Simulation summary

When KTlCl2 (R-3m) is calculated with r2SCAN+rVV10, the average volume per atom is 31 A^3/atom.
We ran r2SCAN+rVV10 on Rb2ThF6 (P-62m) and found that its bulk elastic modulus is 52 GPa.
When cubic perovskite LiEuH3 is calculated with r2SCAN+rVV10, the largest atom-resolved magnetic moment is 6.75 Bohr magnetons, the saturation magnetic polarisation J_s is 1.61 T, the absolute DOS spin polarization at E_F is 100 % and the energy by which FM order is favored over the best competing order is 28 meV per magnetic atom.
We ran r²SCAN on In3GaP4 (P-43m) and found that its magnetic moment is 0.0 μB/atom.
We ran r2SCAN+rVV10 on V(OH)2 (P-3m1) and found that its formation energy is -1.6 eV atom⁻¹.
When NaBiHf2O6 (Pmc2_1) is calculated with HSE, the calculated electronic band gap is 4.9 eV.
We ran r²SCAN on W8B6C5 (R-3m) and found that its D_calc is 13.99 g/cm^3, its energy relative to competing phases is 27 meV/atom, its E_coh is 7.56 eV atom⁻¹ and its D(E_F) is 0.13 per eV per atom.
We ran r²SCAN on Sr3PuN4 (Fmm2) and found that its formation energy is -1.0 eV atom⁻¹.
We ran r²SCAN on FePd10Al (P3m1) and found that its D_calc is 10.86 g/cm^3, its energy relative to competing phases is 39 meV/atom, its E_coh is 4.36 eV atom⁻¹ and its D(E_F) is 0.92 per eV per atom.
When (PHICl)(PHI2) (P1) is calculated with optB86b-vdW, the magnetic moment is 0.0 μB/atom.
When Ce2Yb7O10 (P2/m) is calculated with r2SCAN+U, the average volume per atom is 15 A^3/atom.
When Ca2Ir2PdSi (C2/m) is calculated with r²SCAN, the D_calc is 9.50 g/cm^3, the energy relative to competing phases is 57 meV/atom, the E_coh is 5.27 eV atom⁻¹ and the D(E_F) is 0.46 per eV per atom.
We ran HSE on Cs2Sr(O2)2 (I-42d) and found that its calculated min. direct gap is 4.45 eV.
When SrCo3O6 (C222_1) is calculated with r2SCAN+U, the average volume per atom is 12 A^3/atom.
We ran HSE on PbHfF6 (P-31c) and found that its magnetic moment is 0.0 μB/atom.
We ran r2SCAN+rVV10 on Zr2IBr3 (P-6m2) and found that its formation energy is -1.4 eV atom⁻¹.
We ran r²SCAN on CaEu2WO6 (C2/m) and found that its D_calc is 7.58 g/cm^3, its energy relative to competing phases is 18 meV/atom and its E_coh is 6.18 eV atom⁻¹.
When germane (GeH4) (P2_12_12_1) is calculated with r2SCAN+D4, the average volume per atom is 13 A^3/atom.
When Hf2NiP (P2_1/m) is calculated with r²SCAN, the formation energy is -1.0 eV atom⁻¹.
We ran r²SCAN on Gd2MgGe2 (P4/mbm) and found that its calculated electronic band gap is 0.0 eV.
We ran r2SCAN+rVV10 on VNi3P (P4/nmm) and found that its formation energy is -0.5 eV atom⁻¹.
When NbBi2 (C2/m) is calculated with r²SCAN, the average volume per atom is 25 A^3/atom.
When Mg4N2Se (R-3m) is calculated with r2SCANh, the calculated min. direct gap is 1.65 eV, the D_calc is 3.01 g/cm^3 and the energy relative to competing phases is 197 meV/atom.
We ran r2SCAN+rVV10 on Cs2TlI7 (I4/mmm) and found that its calculated electronic band gap is 0.2 eV.